DFT results

HSE06-D3//r²SCAN+rVV10 predicts that HF on NH$_2$-functionalized α-cristobalite SiO$_2$(101) (4.9 NH$_2$ per nm²) (not dissociated, surface concentration 0.61E14 cm-2) (remark: not checked against measurements; the surface is metastable, as it has a lower form) has an adsorption energy (negative if bound) of -0.67 eV.
r²SCAN+rVV10 predicts that atomic O adsorbed on hydroxylated α-Al2O3(0001), with 5.1 terminal OH and 5.1 bridging OH per nm² (at an adsorbate coverage of 0.73 per square nanometre) (remark: not checked against measurements; a bond of the surface opens) has an adsorption energy (negative if bound) of -1.89 eV and a binding energy relative to ½ O$_2$ (negative = more stable than ½ O$_2$) of 0.95 eV.